Simulation summary

Crystal & Space group & Case & Functional & Calculated electronic band gap [eV] & lab value \\
\hline
USn3 & P4/mmm & - & DFT-r2SCAN & 0.00 & USn3 (Pm-3m): band gap = 0 eV (a metal, no gap) \\
PdCdCu3 & C2/c & - & HSE12 & 0.00 & - \\
AuScO2 & R-3m & - & DFT-r2SCAN & 2.22 & - \\
C10H10O4S2 & P-1 & at 8 GPa & DD-r2SCANH & 4.43 & - \\
C4Cl3CoO4Ge & R3 & at 2 GPa & DD-RSH-CAM & 6.79 & - \\
KOsOBr4 & C2/m & -0.8% uniaxial strain along [001] & rev-vdW-DF2 & 0.00 & - \\
Pt2Si & I4/mmm & -1% uniaxial strain along [110] & DFT (LDA) & 0.00 & - \\
Sc3Au2Zn2In2 & Cm & on the lattice of Sc3Au2Al2Zn2 & r2SCAN+SOC & 0.00 & - \\
Y6AlN7 & I4/mmm & on the lattice of Sc6AlN7 & DFT-PBEsol & 0.00 & - \\
tetragonal CHN & - & at 2 GPa & rVV10 & 5.89 & - \\
Ba2NiI & P21/m & on the lattice of Sr2NiI & DFT-PBEsol & 0.00 & - \\
Ta3MoN2 & P-3m1 & P-3m1 order with 12% unlike pairs & PBEsol+DMFT & 0.00 & - \\
ZrTiPt10 & C2/m & - & DFT-PBEsol & 0.00 & - \\
VMo5Sn2 & P-4m2 & - & r2SCAN+rVV10 & 0.00 & - \\
Ag2CuAlSe4 & I-4 & +3.6% uniaxial strain along [001] & DFT-HSE06 & 0.00 & - \\
Ca2ZnNSb & P21/m & +1% biaxial strain in the (100) plane, other dimensions held & DFT-r2SCAN & 0.58 & - \\